r²SCAN+rVV10 with HSE06 band edges gives R-3m Bi(01-15) on P4mm PbTiO3(100) (remark: this method failed a lab check: a barrier's change between two metals on one substrate) an n-type SBH of 0.815 eV and a p-type SBH of 2.04 eV.
r²SCAN+rVV10 with HSE06 band edges gives hexagonal Ti2InN(0001) on a cubic AlP(110) substrate (remark: this method failed a lab check: a barrier's change between two metals on one substrate) an n-type SBH of 0.322 eV and a p-type SBH of 1.94 eV.
r²SCAN+rVV10 predicts that hexagonal LiNbO2(0001) covered by hexagonal InGaO3(0001) has a work of interfacial separation of 1.13 J m-2, a shortest interatomic distance across the interface of 1.87 Å and an interface dipole of 1.90 eV.
r²SCAN+rVV10 predicts that the VN(001) (rock salt type)–Pb(111) interface has a work of separation (WoS) of 0.860 J m-2, an effective work of adhesion min(W_sep, 2γ_metal) of 0.859 J m-2, a Young–Dupré contact angle of 32.3 degrees and a metal–substrate distance of 2.79 Å.
r²SCAN+rVV10 predicts that P63/mmc MoSe2(0001) on P63/mmc WSe2(0001) has a work of interfacial separation of 0.384 J m-2, a shortest interatomic distance across the interface of 3.70 Å and an interface dipole of 0.0948 eV.
r²SCAN+rVV10 with HSE06 band edges predicts that MoSSe on HfS2 (remark: this method failed a lab check: barrier for holes) has a valence band discontinuity ΔE_v (positive if higher in HfS2) of -1.26 eV.
r²SCAN+rVV10 with HSE06 band edges predicts that cubic Cu3Au(111) on a trigonal La2O2Se(0001) substrate (remark: this method failed a lab check: a barrier's change between two metals on one substrate) has an n-type SBH of 1.63 eV and a p-type SBH of 1.63 eV.
r²SCAN+rVV10 with HSE06 band edges gives I4/m Hf5Te4(100) on F-43m CdS(110) (remark: this method failed a lab check: a barrier's change between two metals on one substrate) an n-type SBH of 0.0395 eV and a p-type SBH of 2.07 eV.
r²SCAN with HSE06 band edges predicts that Re3Zr deposited on amorphous ZrO2 (remark: a learned potential made the glass; doubtful) has a p-type SBH of 4.00 eV.
r²SCAN+rVV10 gives hexagonal MoTe2(0001) covered by hexagonal Li3P(0001) a work of interfacial separation of 0.375 J m-2, a shortest interatomic distance across the interface of 2.94 Å and an interface dipole of -1.21 eV.
HSE06 with spin–orbit coupling predicts that the InxGa1−xAs (x = 0.625)/In0.125Al0.75Ga0.125As0.875P0.125 interface grown on InP(001) has a conduction band discontinuity ΔE_c (positive if higher in In0.125Al0.75Ga0.125As0.875P0.125) of 0.782 eV, a valence band discontinuity ΔE_v (positive if higher in In0.625Ga0.375As) of 0.298 eV, a calculated E_g(In0.625Ga0.375As) of 0.536 eV and a calculated E_g(In0.125Al0.75Ga0.125As0.875P0.125) of 1.62 eV.
r²SCAN with HSE06 band edges predicts that W3Mo deposited on amorphous ZrO2 (remark: a learned potential made the glass; doubtful) has a p-type SBH of 3.87 eV.
r²SCAN+rVV10 predicts that rhombohedral MgAl2Se4(0001) covered by orthorhombic NiSb2(010) (remark: this method failed a lab check: work of separation) has a work of interfacial separation of 0.227 J m-2.
r²SCAN+rVV10 with HSE06 band edges gives the rhombohedral GaBO3(10-14)/TiO2(100) (P4_2/mnm) heterojunction a valence band discontinuity ΔE_v (positive if higher in GaBO3) of -0.745 eV and a conduction band discontinuity ΔE_c (positive if higher in GaBO3) of 2.19 eV.
HSE06 with spin–orbit coupling gives GaAs0.6875P0.3125/MgS on GaAs(110) (remark: this method failed a lab check: barrier for electrons) a conduction band discontinuity ΔE_c (positive if higher in MgS) of 0.451 eV.
r²SCAN+rVV10 predicts that cubic GeTe(110) covered by orthorhombic CaPtO3(110) has a work of interfacial separation of 1.78 J m-2, a shortest interatomic distance across the interface of 1.81 Å and an interface dipole of 0.555 eV.
r²SCAN+rVV10 predicts that tetragonal SrMoO4(112) covered by orthorhombic Ni2Si(100) (remark: this method failed a lab check: work of separation) has a work of interfacial separation of 1.17 J m-2.
r²SCAN+rVV10 gives a Pd(111) contact to 1L SnS2 an energy per unit area to separate the interface into unrelaxed slabs of 1.92 J m-2, an interlayer spacing at the contact of 2.00 Å, a WF of the contact of 5.32 eV and a shift of the vacuum level caused by the 2D overlayer of -0.0230 eV.
r²SCAN+rVV10 predicts that tetragonal CaHI(001) covered by rhombohedral CaSnO3(0001) has a work of interfacial separation of 0.271 J m-2, a shortest interatomic distance across the interface of 3.33 Å and an interface dipole of -0.313 eV.
HSE06 predicts that Ba2Zn3As2O2 in I4/mmm has a calculated smallest direct band-gap energy E_g,dir of 1.16 eV and a bandgap calculated with spin–orbit coupling (SOC) of 0.95 eV.
r²SCAN+rVV10 with HSE06 band edges predicts that the rhombohedral CuGaO2(01-12)/tetragonal BaHCl(001) heterojunction has a valence band discontinuity ΔE_v (positive if higher in CuGaO2) of 0.979 eV and a conduction band discontinuity ΔE_c (positive if higher in CuGaO2) of -1.01 eV.
r²SCAN+rVV10 predicts that cubic TaN(100) covered by cubic LaZn(110) has a work of interfacial separation of 2.12 J m-2, a shortest interatomic distance across the interface of 2.23 Å and a ΔΦ (LaZn relative to TaN) of 0.0873 eV.
r2SCAN gives Nb3Pd deposited on amorphous SiO2 (remark: a learned potential made the glass) an EWF of 4.29 eV, a vacuum WF of the gate electrode with the dielectric removed of 4.02 eV and a work per unit area to separate the interface without relaxation of 1.70 J m-2.
r²SCAN+rVV10 predicts that the NbN(001) (rock salt type)–NiAl(110) interface has a work of separation (WoS) of 2.07 J m-2, an effective work of adhesion min(W_sep, 2γ_metal) of 2.07 J m-2, a Young–Dupré contact angle of 88.1 degrees and a metal–substrate distance of 2.09 Å.